DFT results

ZrAl3C3 (P63/mmc, hexagonal)
functional: r2SCAN+rVV10
formation energy: -0.45 eV per atom

YSBr (Pnma, orthorhombic)
functional: DFT (r2SCAN)
formation energy: -2.26 eV per atom

Ag4CuI4Br (I-4)
functional: r2SCAN+rVV10
formation energy: -0.25 eV per atom

CsPb2Nb3O10 (P4/mmm, tetragonal)
functional: hybrid DFT (HSE06)
formation energy: -2.32 eV per atom